Computed values

Crystal, Space group, Case, lab value, Theory, Remark, Result
In2Ga2AlAs2Sb3, Cm, -, -, DFT-LDA, -, excess enthalpy over a mechanical mixture of Cm Ga4AlAs2Sb3 and Cm In4AlAs2Sb3 3.570 meV atom⁻¹
HfTaV4, "F-43m, No. 216", -, -, HSE06 hybrid DFT, -, ΔHf -0.01 eV per atom
In2CuGa3O6, "C2/m, No. 12", -, -, DFT (PBEsol), -, volume per atom 12.1 Å³ per atom
TiOs2Ge, Fm-3m, -, -, r2SCAN meta-GGA, -, volume per atom 14.1 Å³ per atom
K2Mg2PAs, "P4mm, No. 99", -, -, DFT (PBEsol), -, static εr 11.7
D022 TaAl3, -, +2.25% shear strain between [100] and [001], -, PET-OMAD-S (machine-learned potential), -, lowest zone-center optical phonon frequency (negative if imaginary) 169.4 cm-1
Hf2NiGa3, "R-3m, No. 166", -, -, rMS-RPBEl, -, volume per atom 15.8 Å³ per atom
alpha-YC2, -, -, "band gap = 0 eV (CaC2 type (C11a), body-centred tetragonal, a metal, no gap)", DFT-LDA, -, calculated band-gap energy 0.00 eV
orthorhombic SrCuO2, -, -, -, DFT-LDA, "doubtful: a missing or small moment may come from starting with too little spin, or none", electronic density of states near the Fermi level (within about 0.2 eV) 0.172 states/eV per atom
Ti2Cr, "Cmcm, No. 63", "+2.4% uniaxial strain along [010], other dimensions held", -, PET-MAD-S 1.6 (machine-learned potential), without LO-TO splitting, maximum zone-center phonon frequency (no LO-TO splitting) 264 cm-1
Cs2AgBiBr6, Fm-3m, at 4 GPa, -, DFT-LDA, -, volume per atom 30.7 Å³ per atom
LiTiZnGa, "Pmmm, No. 47", -, -, DFT (PBEsol), without LO-TO splitting, maximum zone-center phonon frequency (no LO-TO splitting) 395 cm-1
CuHg2InTe4, "Cm, No. 8", +1.2% biaxial strain in the (010) plane, -, r2SCAN meta-GGA, -, lowest zone-center optical phonon frequency (negative if imaginary) 20.49 cm-1
Zr4AlC2As, P-6m2, on the lattice of Zr4SnC2As, -, WC, -, calculated band-gap energy 0.00 eV
Ba2TaVN6, Amm2, -, -, HSE12s, -, reciprocal of the direction-averaged inverse hole effective mass 0.593 m_0; highest phonon frequency at q = 0 for the cell used in the calculation 1261 cm-1
CdAl2O4, "P-42m, No. 111", -, -, DFT (PBEsol), -, "lowest zone-center optical phonon frequency (negative if imaginary) 110.2 cm-1; ⟨ε∞⟩ 3.323; average κL at 300 K 16.89 W/mK; κL (⊥ c, 300 K) 20.36 W/mK; κph ∥ c at 300 K 9.960 W/mK; direction-averaged lattice contribution to the thermal conductivity at 300 K with every element isotopically pure 17.17 W/mK"
ZnSe, "P3m1, No. 156", -, ZnSe (F-43m): band gap = 2.6 eV (300 K), HSE06 hybrid DFT, -, calculated lowest direct bandgap 2.357 eV
Mg2SeTe, "R3m, No. 160", -2.4% biaxial strain in the (0001) plane, -, PBEsol on HSE06 bands+SOC, -, "mean mobility of electrons over crystal directions at 300 K 335.8 cm²/Vs; mean electron mobility in the plane of strain at 300 K 316.5 cm²/Vs; μn (300 K, normal to strain plane) 374.4 cm²/Vs; p-type carrier mobility at 300 K (orientational average) 42.47 cm²/Vs; average μh in the strain plane at 300 K 62.82 cm²/Vs; hole mobility perpendicular to the strained plane at 300 K 1.768 cm²/Vs"
YZrZn2, Fm-3m, -, -, HISS, -, lowest zone-center optical phonon frequency (negative if imaginary) 133.4 cm-1
CdZn4S3Te2, "R3m, No. 160", at 1 GPa, -, HSE06 hybrid DFT, -, lowest zone-center optical phonon frequency (negative if imaginary) 28.80 cm-1
In2GaAlN4, "I-4, No. 82", -, -, DFT (PBEsol), -, volume per atom 13.0 Å³ per atom
IrNiCu, I4mm, on the lattice of CoNiCu, -, SevenNet-0 (machine-learned potential), -, lowest zone-center optical phonon frequency (negative if imaginary) 130.9 cm-1
Mg3ZnSi2O8, "P-3m1, No. 164", -, -, r2SCAN+rVV10, -, volume per atom 10.3 Å³ per atom
YZrIn4, "F-43m, No. 216", -, -, DFT (PBEsol), -, ν (Hill average) 0.258; isotropic aggregate VP 4.306 km/s; vt (polycrystal) 2.460 km/s; Debye temperature (elastic) 286.6 K
Sr2NiZnN, "P4/mmm, No. 123", -, -, vdW-DF3-opt2, -, volume per atom 20.7 Å³ per atom
CdRh2Al, Fm-3m, -, -, HSE06 hybrid DFT, -, lowest zone-center optical phonon frequency (negative if imaginary) 184.3 cm-1
PbCoCu2O4, "P4/mmm, No. 123", -, -, r2SCAN meta-GGA, -, net spin moment 0.28 μ_B/atom
Ca4PbTe5, "I4/mmm, No. 139", +5.4% shear strain between [100] and [001], -, r2SCAN meta-GGA, -, strain energy per atom 5.507 meV atom⁻¹; shear stress σs 0.989 GPa
Ag4TiTe4, "I-42m, No. 121", -, -, HSE06 hybrid DFT, -, electron effective mass m* 0.86 m_0
TiSn2, I4/mcm, -, -, optPBE-vdW, -, electronic density of states near the Fermi level (within about 0.4 eV) 0.767 states/eV per atom
GaAlTe3, "Cc, No. 9", -, -, PET-MAD-S 1.6+D3(BJ) (machine-learned potential), -, volume per atom 31.4 Å³ per atom
RbKSeS, "P3m1, No. 156", -, -, DFT (PBEsol), -, electron effective mass m* 0.36 m_0